Calculated properties

* TaZn<sub>2</sub> (space group P6<sub>3</sub>/mmc), crystal structure from r2SCAN: HSE06 + Boltzmann transport with a constant relaxation time (remark: the same calculation in r2SCAN missed its lab check on Hall coefficients for a constant mean free path; the mean Hall coefficient's sign depends on the scattering that is assumed) low-field Hall coefficient R<sub>0</sub> for H ∥ a at T = 295 K -7.49 ×10⁻¹⁰ m³/C, 295 K low-field ordinary Hall coefficient (B along c, electrons negative, holes positive) -12.5 ×10⁻¹⁰ m³/C, ordinary R<sub>H</sub> at 295 K (low-field limit, directional average, negative if electron-like) -9.16 ×10⁻¹⁰ m³/C
* the gas-phase ion-pair formation e⁻ + Si(OH)2(OEt) → Si(OH)(OEt)⁺ + OH⁻ + e⁻: r²SCAN-D4//ωB97X-D3(BJ) (remark: not checked against measurements) 0 K thermochemical threshold energy 10.31 eV
* a-InGaZnO<sub>4</sub> (cooling rate 3 K/ps), In atom (bonded to 5 O; 2.48 Å from the defect) at interstitial H (charge +1; as a hydroxyl; nearest metals Zn at 2.4 Å, Zn at 2.4 Å, In at 2.5 Å, Ga at 2.6 Å and Ga at 2.9 Å): HSE06 on r²SCAN geometries (remark: such values missed their lab check, which had only other elements; a learned potential made the glass; includes a lasting rearrangement of the glass) ¹¹⁵In nuclear quadrupole coupling constant (C_Q) 244 MHz
* the gas-phase dissociative electron attachment e⁻ + GaF2(OH) → GaF(OH)⁻ + F: r²SCAN-D4//ωB97X-D3(BJ) (remark: not checked against measurements) 0 K thermochemical threshold energy 2.76 eV